Calculations on the elementary step cyclo[C(CHCH₂)CHCHCHCHCH]* + O* -> cyclo[C(CHCH)CHCHCHCHCH]* + OH* on the Ru(10-11) surface with RPBE//rev-vdW-DF2 yield an activation energy E_a (reference: reactants adsorbed separately) of 1.50 eV.

Calculations on oxygen-assisted abstraction Mo(CO)₆* + O* → Mo(CO)₅* + CO₂* on Mo(110) precovered with 4.6 O per nm² (1.75 nm² cell) with RPBE//rev-vdW-DF2 (remark: the barrier may be too high, as the path starts above the reactants' lowest state) yield an activation energy E_a (reference: reactants adsorbed separately) of 2.08 eV.